r²SCAN+rVV10 gives charge-compensated Lu-doped tetragonal HfO2 (P42/nmc) with Lu on 6.25% of cation sites and vacancies on 1.56% of O sites (in-plane lattice fixed to the polar phase's (111) plane at 0% biaxial strain, most stable orientation of this phase, one Hf30Lu2O63 special quasirandom structure) (remark: the tetragonal cell is distorted, and is tetragonal only on average) an average Born effective charge of Lu of 3.91 e, an average Born effective charge of Hf of 5.21 e and an average Born effective charge of O of -2.61 e.